Simulation summary

r2SCAN gives F in Cu at 600 K a minimum segregation energy of -1.23 eV and a solute misfit volume of 0.606 Å^3.